Relaxed structures from a DFT study of interstitial H in amorphous In-Nb oxide (In:Nb = 5:1)

They can include metastable forms and reference structures, such as a clean host or a free molecule. Learned potentials proposed many of the starting structures, and made any amorphous part.

A periodic cell (HIn50Nb10O100, charge -1), relaxed in r2SCAN:
161
Lattice="12.9626 0 0 0 12.9626 0 0 0 12.9626" pbc="T T T"
O 2.883 2.076 0.132
In 11.863 5.141 0.108
O 8.222 8.111 0.083
O 8.533 11.068 0.119
O 10.463 3.495 0.207
In 4.327 3.648 0.384
O 7.128 5.275 0.367
H 0.407 0.428 0.482
O 3.404 9.894 0.49
O 5.408 7.651 0.634
In 4.913 11.527 0.578
In 2.172 6.013 0.773
O 0.708 4.306 0.931
Nb 9.34 12.64 1.149
In 8.938 4.472 1.173
In 9.487 9.431 1.196
In 1.659 11.111 1.194
O 12.829 10.023 1.347
O 0.645 0.064 1.358
In 7.169 7.233 1.682
In 12.694 7.919 1.813
O 10.542 0.856 1.888
O 5.119 2.245 1.895
O 3.564 4.8 1.931
O 3.533 12.445 1.99
In 3.002 1.462 2.204
O 7.944 2.937 2.261
O 11.823 5.845 2.306
O 1.676 7.322 2.275
O 5.597 10.676 2.333
O 10.034 11.183 2.292
O 7.721 12.532 2.367
O 8.688 6.002 2.531
O 10.76 8.463 2.564
O 7.843 9.278 2.572
In 12.411 0.887 2.965
O 1.238 2.21 2.992
In 0.089 4.223 2.953
Nb 6.432 2.563 3.196
O 2.077 10.488 3.223
In 11.815 10.481 3.166
Nb 7.29 10.95 3.266
O 11.609 2.793 3.376
O 6.107 7.368 3.46
In 10.326 6.648 3.696
In 4.024 11.153 3.736
O 5.823 4.185 3.985
O 0.049 8.796 4.025
In 3.689 4.731 4.094
In 2.104 8.346 4.052
O 3.696 2.271 4.244
O 1.5 4.585 4.429
O 6.394 1.161 4.46
O 3.514 6.777 4.518
O 3.977 9.246 4.641
In 0.978 11.845 4.613
O 5.945 11.439 4.685
In 10.254 3.159 4.806
Nb 5.197 7.798 4.926
O 8.35 10.612 4.905
O 8.202 3.114 5.033
O 11.044 5.061 4.982
O 9.456 0.223 5.146
In 1.8 2.375 5.112
O 0.226 0.892 5.168
O 3.021 12.37 5.219
O 8.639 6.394 5.336
O 11.154 10.701 5.256
In 7.227 4.946 5.425
O 10.733 7.827 5.547
In 4.616 0.875 5.715
O 5.617 6.219 5.925
In 8.634 8.383 6.036
O 6.537 8.828 6.038
In 12.461 8.931 6.047
In 7.915 1.299 6.146
Nb 9.732 11.586 6.05
O 1.347 7.657 6.279
O 0.755 10.771 6.349
O 3.326 4.561 6.396
In 1.369 5.422 6.403
In 6.516 10.861 6.644
O 10.573 2.347 6.683
O 0.951 3.219 6.842
In 10.624 6.029 6.797
O 5.981 1.971 6.944
O 3.013 1.357 7.029
In 12.474 1.637 6.995
O 7.915 12.373 7.226
O 9.072 10.05 7.258
O 4.902 12.198 7.276
O 4.098 9.008 7.442
O 6.945 4.522 7.539
O 12.577 5.801 7.506
In 2.675 12.195 7.54
In 4.804 5.444 7.65
O 10.734 12.339 7.618
O 9.264 7.362 7.865
O 0.681 0.224 8.073
In 2.127 8.346 8.107
O 11.923 9.328 8.092
In 12.605 11.296 8.141
O 8.209 1.868 8.25
In 2.669 2.938 8.308
O 9.955 4.813 8.463
Nb 6.379 2.762 8.62
O 6.337 7.047 8.571
In 10.027 2.793 8.72
O 3.713 6.865 8.691
O 1.829 10.405 8.653
O 4.663 3.661 8.802
In 8.118 5.859 8.768
Nb 5.248 8.543 8.806
O 6.228 10.224 8.797
In 9.976 9.085 8.938
O 12.193 2.661 8.957
O 1.929 4.693 9.085
In 9.123 12.662 9.13
In 12.8 4.721 9.209
In 5.505 12.229 9.318
O 3.446 12.349 9.735
O 5.77 1.389 9.806
O 1.284 7.322 9.753
O 7.393 3.753 10.04
In 0.072 1.054 10.055
O 9.875 10.916 10.11
O 10.132 1.276 10.204
O 12.733 11.965 10.224
O 2.034 2 10.296
O 10.893 7.486 10.343
O 8.381 8.67 10.389
O 7.364 12.339 10.393
In 2.925 6.046 10.462
O 4.407 8.74 10.459
In 1.739 10.97 10.622
O 8.157 6.069 10.865
O 5.192 5.732 11.062
In 12.821 7.842 11.11
O 12.774 4.619 11.225
In 7.739 10.414 11.302
In 3.281 0.711 11.458
Nb 6.684 4.882 11.519
O 0.302 9.776 11.52
In 11.433 10.869 11.622
In 6.834 1.175 11.701
Nb 9.424 7.467 11.657
O 12.743 1.68 12.028
O 5.949 3.129 12.136
In 1.247 3.219 12.093
O 2.832 4.664 12.095
O 5.785 10.15 12.144
O 2.982 7.362 12.218
O 5.134 0.152 12.264
In 10.636 1.628 12.271
O 2.246 12.037 12.276
O 10.589 9.031 12.38
Nb 4.403 8.638 12.48
O 10.79 12.484 12.685
O 10.024 6.109 12.818
O 8.515 1.063 12.856
O 0.12 6.914 12.928

A periodic cell (HIn50Nb10O100, charge -1), relaxed in HSE06:
161
Lattice="12.9626 0 0 0 12.9626 0 0 0 12.9626" pbc="T T T"
O 2.869 2.049 0.128
O 10.471 3.488 0.14
In 11.848 5.136 0.085
O 8.193 8.097 0.231
O 8.493 11.084 0.171
O 7.127 5.163 0.348
In 4.314 3.618 0.355
H 0.337 0.383 0.471
O 5.372 7.549 0.558
O 3.395 9.815 0.555
In 4.832 11.5 0.581
In 2.147 6.002 0.751
O 0.691 4.301 0.911
In 8.952 4.38 1.149
Nb 9.423 12.647 1.114
In 1.638 11.081 1.224
O 0.581 0.01 1.335
In 9.372 9.463 1.33
O 12.859 9.947 1.363
In 7.107 6.963 1.573
O 10.609 0.887 1.804
In 12.637 7.867 1.824
O 5.097 2.236 1.876
O 3.576 4.806 1.892
O 3.412 12.395 1.963
O 10.231 11.232 2.137
In 3.018 1.427 2.196
O 7.886 2.933 2.248
O 11.799 5.801 2.31
O 1.616 7.258 2.277
O 5.557 10.882 2.4
O 7.85 12.637 2.375
O 8.68 5.891 2.503
O 10.705 8.424 2.592
In 0.102 4.198 2.929
O 7.909 9.669 2.857
In 12.44 0.885 2.963
O 1.272 2.2 2.972
Nb 6.395 2.578 3.184
In 11.858 10.449 3.173
O 6.17 7.483 3.32
O 2.023 10.461 3.262
O 11.636 2.779 3.394
Nb 7.179 11.242 3.37
In 10.275 6.607 3.704
In 3.918 11.174 3.781
O 5.778 4.186 3.994
In 3.69 4.876 4.029
In 2.093 8.357 4.003
O 0.022 8.746 4.038
O 3.745 1.955 4.229
O 6.518 1.204 4.415
O 1.527 4.559 4.388
O 3.58 6.885 4.374
O 4.002 9.265 4.612
In 0.91 11.834 4.697
In 10.291 3.124 4.833
Nb 5.279 7.881 4.804
O 5.689 11.723 4.808
O 8.249 3.173 5.044
O 10.974 5.06 5.009
In 1.908 2.345 5.089
O 8.11 11.162 5.075
O 0.299 0.923 5.174
O 8.574 6.462 5.229
O 10.952 10.691 5.164
O 9.62 0.389 5.265
In 7.229 4.97 5.391
O 2.897 12.225 5.395
O 10.724 7.77 5.604
In 4.683 0.675 5.7
O 5.648 6.34 5.839
O 6.585 8.958 5.866
In 7.934 1.339 6.124
In 8.62 8.325 6.101
In 12.426 8.869 6.061
Nb 9.737 11.685 6.089
O 3.384 4.671 6.244
O 1.353 7.613 6.289
O 0.545 10.681 6.34
In 1.395 5.391 6.366
O 10.758 2.441 6.707
In 6.569 10.93 6.676
O 1.099 3.201 6.837
In 10.66 5.996 6.843
O 5.968 1.903 6.916
In 12.603 1.655 7.002
O 3.105 1.323 7.058
O 9.022 10.043 7.203
O 4.946 12.172 7.376
O 7.972 12.481 7.385
O 6.878 4.598 7.479
O 12.615 5.696 7.5
O 4.114 9.026 7.484
In 4.824 5.487 7.554
In 2.729 12.213 7.623
O 10.755 12.289 7.664
O 9.248 7.329 7.893
O 0.709 0.174 8.077
O 8.217 2.151 8.094
In 2.16 8.323 8.084
O 11.867 9.279 8.114
In 12.592 11.236 8.17
In 2.744 2.869 8.346
Nb 6.391 2.759 8.53
O 9.94 4.825 8.479
O 6.38 7.128 8.525
O 1.829 10.392 8.64
In 10.095 2.806 8.671
O 4.689 3.677 8.692
O 3.751 6.848 8.678
In 8.094 5.834 8.808
Nb 5.25 8.555 8.833
O 6.243 10.202 8.812
In 9.925 9.076 8.938
O 12.261 2.621 8.981
O 2.008 4.633 9.094
In 12.902 4.655 9.207
In 9.154 12.591 9.205
In 5.546 12.23 9.372
O 1.312 7.284 9.72
O 5.908 1.404 9.778
O 3.48 12.327 9.774
In 0.137 1.007 10.048
O 7.334 3.855 9.971
O 10.038 1.31 10.143
O 9.926 10.867 10.104
O 12.748 11.941 10.235
O 2.069 1.954 10.311
In 2.963 6.017 10.443
O 10.862 7.53 10.426
O 4.412 8.713 10.492
O 8.368 8.694 10.475
O 7.369 12.286 10.46
In 1.702 10.918 10.618
O 8.108 6.12 10.914
O 5.169 5.711 11.042
In 12.846 7.769 11.069
O 12.804 4.63 11.213
In 7.678 10.391 11.405
In 3.258 0.651 11.499
Nb 6.663 4.878 11.47
O 0.246 9.716 11.462
In 11.412 10.808 11.642
In 6.833 1.164 11.732
Nb 9.425 7.521 11.736
O 12.732 1.681 11.981
O 5.93 3.125 12.095
In 1.24 3.203 12.097
O 2.823 4.642 12.093
In 10.624 1.63 12.191
O 2.936 7.344 12.198
O 5.733 10.119 12.21
O 5.127 0.134 12.276
O 2.268 11.936 12.275
Nb 4.365 8.594 12.488
O 10.485 9.059 12.482
O 10.754 12.494 12.564
O 8.545 1.082 12.824
O 10.008 6.106 12.802
O 0.076 6.905 12.917

A periodic cell (HIn50Nb10O100, charge -1), relaxed in r2SCAN:
161
Lattice="12.9626 0 0 0 12.9626 0 0 0 12.9626" pbc="T T T"
O 10.468 3.486 0.009
In 11.854 5.097 0.032
O 2.877 2.009 0.197
O 8.398 11.115 0.189
O 7.082 5.085 0.281
O 8.124 8.07 0.255
In 4.337 3.57 0.351
O 3.323 9.836 0.459
In 4.866 11.465 0.505
O 5.231 7.452 0.57
In 2.183 5.989 0.743
O 0.71 4.302 0.906
In 8.945 4.338 1.034
Nb 9.427 12.664 1.063
In 9.244 9.492 1.343
In 1.55 11.056 1.318
O 12.815 9.846 1.374
In 6.995 6.847 1.498
O 10.656 0.933 1.703
O 3.637 4.824 1.845
In 12.6 7.803 1.763
O 3.329 12.331 1.762
O 5.212 2.191 1.852
O 10.233 11.244 2.132
O 8.021 2.836 2.176
O 11.749 5.778 2.226
In 3.175 1.372 2.327
O 7.88 12.825 2.337
O 1.537 7.155 2.36
O 5.61 11.016 2.358
O 8.536 5.747 2.483
O 10.627 8.338 2.517
O 0.173 12.16 2.745
O 1.298 2.144 2.844
In 12.399 1.097 2.883
In 0.153 4.3 2.926
O 7.987 9.95 3.036
Nb 6.53 2.595 3.157
O 6.319 7.695 3.238
In 11.78 10.318 3.195
O 11.596 2.929 3.296
O 2.011 10.356 3.346
Nb 7.147 11.536 3.445
In 10.171 6.503 3.518
In 3.918 11.153 3.643
O 5.982 4.293 3.833
In 3.782 4.738 4.003
In 2.077 8.291 4.085
H 9.197 9.821 4.068
O 3.827 2.485 4.173
O 3.705 6.842 4.225
O 12.906 8.768 4.169
O 6.513 1.113 4.341
O 1.553 4.523 4.396
O 2.995 12.924 4.453
O 4.01 9.291 4.63
Nb 5.308 7.907 4.707
In 1.043 11.954 4.679
In 10.255 3.066 4.797
O 9.865 9.713 4.804
O 5.603 11.732 4.822
O 10.867 5.067 4.922
In 1.92 2.285 5.009
O 8.193 3.12 4.96
O 0.214 0.966 5.077
O 11.699 11.412 5.096
O 8.736 6.652 5.164
O 8.087 11.617 5.154
O 9.755 0.49 5.312
In 7.384 5.058 5.293
In 4.668 0.718 5.616
O 5.798 6.402 5.765
O 6.558 9.06 5.864
Nb 10.022 11.658 5.912
In 7.913 1.209 6.083
In 12.286 8.183 6.079
In 8.561 8.511 6.068
O 3.514 4.705 6.207
O 1.472 7.557 6.22
In 1.526 5.295 6.409
O 1.351 11.125 6.495
O 10.85 2.617 6.691
In 6.568 10.993 6.687
O 5.949 1.931 6.817
O 1.196 3.124 6.814
In 10.72 5.988 6.803
O 3.073 1.211 6.969
In 12.616 1.671 6.99
O 9.047 10.257 7.215
O 4.809 12.128 7.313
O 6.973 4.649 7.4
O 12.698 5.589 7.437
In 4.928 5.547 7.5
O 4.096 9.116 7.5
O 10.778 12.288 7.598
O 7.599 12.618 7.631
O 9.27 7.448 7.784
In 2.713 12.141 7.771
O 11.883 9.372 7.857
O 8.276 2.208 7.958
In 12.735 11.238 8.047
O 0.689 0.246 8.139
In 2.17 8.294 8.083
In 2.817 2.775 8.324
Nb 6.448 2.786 8.428
O 9.958 4.906 8.458
O 6.38 7.147 8.469
O 4.742 3.706 8.626
O 3.754 6.861 8.622
In 10.117 2.861 8.653
In 8.127 5.932 8.762
Nb 5.249 8.604 8.821
O 1.75 10.24 8.822
In 9.965 9.139 8.88
O 6.266 10.234 8.851
O 12.263 2.637 8.994
O 2.087 4.58 8.998
In 9.123 12.572 9.124
In 0.017 4.644 9.197
In 5.612 12.318 9.264
O 1.245 7.122 9.619
O 5.941 1.443 9.698
O 3.497 12.273 9.837
O 7.397 3.839 9.911
In 0.105 0.976 10.071
O 10.03 1.29 10.067
O 9.853 10.861 10.103
O 12.693 11.872 10.185
O 2.086 1.929 10.308
In 2.988 5.951 10.384
O 10.848 7.607 10.384
O 8.334 8.666 10.433
O 4.354 8.715 10.464
O 7.37 12.316 10.498
In 1.625 10.867 10.742
O 5.163 5.73 10.936
O 8.102 6.116 10.889
In 12.868 7.679 11.027
O 12.891 4.663 11.202
In 7.681 10.401 11.348
Nb 6.647 4.843 11.373
O 0.181 9.622 11.527
In 3.194 0.605 11.562
In 11.391 10.773 11.599
In 6.831 1.158 11.683
Nb 9.399 7.55 11.725
O 12.713 1.715 11.969
O 5.898 3.091 12.003
In 10.621 1.608 12.114
In 1.276 3.166 12.117
O 2.859 4.607 12.064
O 2.855 7.329 12.126
O 5.114 0.119 12.23
O 5.756 10.02 12.213
Nb 4.311 8.562 12.448
O 1.935 12.051 12.36
O 10.383 9.098 12.5
O 10.728 12.463 12.508
O 8.559 1.106 12.78
O 10.003 6.113 12.794
O 0.089 6.865 12.896

A periodic cell (HIn50Nb10O100, charge -1), relaxed in HSE06:
161
Lattice="12.9626 0 0 0 12.9626 0 0 0 12.9626" pbc="T T T"
O 10.454 3.466 0.036
In 11.846 5.084 0.02
O 2.874 2 0.183
O 8.456 11.104 0.184
In 4.321 3.56 0.34
O 7.12 5.108 0.261
O 8.171 8.059 0.254
O 5.294 7.485 0.54
O 3.352 9.825 0.474
In 4.859 11.473 0.51
In 2.181 5.983 0.754
O 0.7 4.302 0.906
In 8.929 4.308 1.04
Nb 9.454 12.655 1.082
In 9.303 9.477 1.324
In 1.592 11.048 1.336
O 12.878 9.834 1.399
In 7.032 6.859 1.491
In 12.601 7.795 1.714
O 10.642 0.884 1.799
O 3.632 4.821 1.836
O 3.334 12.338 1.768
O 5.177 2.209 1.875
O 10.269 11.212 2.112
O 7.96 2.851 2.185
O 11.74 5.768 2.21
In 3.16 1.372 2.325
O 5.623 10.998 2.343
O 8.582 5.761 2.44
O 1.515 7.161 2.354
O 7.912 12.757 2.363
O 10.678 8.331 2.521
O 1.288 2.125 2.844
O 0.202 12.159 2.774
In 12.397 1.081 2.943
In 0.13 4.295 2.911
O 8.006 9.875 2.991
Nb 6.483 2.623 3.169
O 6.287 7.633 3.232
In 11.828 10.331 3.19
O 11.612 2.919 3.357
O 2.054 10.368 3.356
Nb 7.18 11.445 3.417
In 10.178 6.515 3.517
In 3.958 11.152 3.647
O 5.96 4.305 3.86
In 3.755 4.753 3.995
In 2.076 8.303 4.074
H 9.248 9.752 4.07
O 3.795 2.508 4.169
O 3.681 6.848 4.215
O 12.949 8.839 4.23
O 6.487 1.185 4.369
O 1.52 4.526 4.385
O 3.036 12.915 4.456
O 4.029 9.278 4.615
Nb 5.297 7.888 4.693
In 1.094 11.954 4.686
In 10.262 3.161 4.826
O 9.87 9.648 4.829
O 5.649 11.731 4.782
O 10.894 5.13 4.944
In 1.911 2.313 5.001
O 8.215 3.164 4.973
O 0.251 0.957 5.09
O 8.702 6.648 5.133
O 11.655 11.418 5.079
O 8.092 11.527 5.122
In 7.357 5.07 5.32
O 9.69 0.429 5.352
In 4.665 0.721 5.631
O 5.76 6.407 5.776
O 6.547 9.046 5.825
Nb 10.001 11.624 5.914
In 7.905 1.241 6.08
In 12.286 8.226 6.09
In 8.536 8.49 6.066
O 3.473 4.746 6.2
O 1.46 7.558 6.258
In 1.491 5.311 6.384
O 1.348 11.17 6.519
In 6.561 10.98 6.647
O 10.851 2.559 6.669
O 5.943 1.921 6.844
O 1.205 3.13 6.813
In 10.761 6.05 6.835
O 3.075 1.215 6.989
In 12.636 1.678 6.985
O 9.025 10.24 7.207
O 4.803 12.121 7.262
O 6.934 4.665 7.409
In 4.888 5.55 7.503
O 12.709 5.546 7.478
O 4.071 9.088 7.523
O 10.751 12.255 7.593
O 7.577 12.614 7.622
O 9.244 7.457 7.784
In 2.721 12.157 7.79
O 8.26 2.243 7.933
O 11.874 9.408 7.859
In 12.725 11.262 8.046
O 0.673 0.258 8.148
In 2.165 8.287 8.113
In 2.816 2.774 8.33
Nb 6.445 2.801 8.428
O 9.92 4.902 8.394
O 6.37 7.17 8.459
In 10.11 2.867 8.611
O 4.735 3.689 8.596
In 8.111 5.94 8.746
O 3.752 6.851 8.66
Nb 5.243 8.605 8.82
O 6.236 10.23 8.794
O 1.759 10.253 8.845
In 9.947 9.156 8.864
O 12.242 2.624 8.982
O 2.103 4.554 9.061
In 9.11 12.572 9.105
In 0.047 4.594 9.216
In 5.654 12.349 9.19
O 5.988 1.461 9.702
O 1.26 7.153 9.671
O 3.567 12.332 9.796
O 7.375 3.857 9.906
O 9.973 1.315 10.044
In 0.112 0.987 10.069
O 9.852 10.88 10.081
O 12.679 11.894 10.187
O 2.08 1.911 10.319
O 10.825 7.628 10.35
In 2.984 5.956 10.417
O 8.335 8.706 10.45
O 4.411 8.694 10.488
O 7.358 12.307 10.488
In 1.558 10.859 10.752
O 8.082 6.141 10.862
O 5.162 5.684 10.954
In 12.819 7.695 11.015
O 12.871 4.617 11.207
Nb 6.655 4.846 11.375
In 7.666 10.418 11.375
In 3.213 0.59 11.543
O 0.114 9.633 11.511
In 11.343 10.797 11.583
In 6.832 1.147 11.692
Nb 9.391 7.555 11.702
O 12.682 1.728 11.944
O 5.926 3.102 12.036
In 10.591 1.615 12.071
In 1.268 3.153 12.131
O 2.84 4.602 12.08
O 2.899 7.321 12.167
O 5.756 10.049 12.226
O 5.116 0.148 12.274
O 1.987 12.014 12.343
Nb 4.336 8.568 12.455
O 10.405 9.081 12.477
O 10.752 12.491 12.536
O 10.032 6.111 12.7
O 8.565 1.075 12.791
O 0.081 6.854 12.863
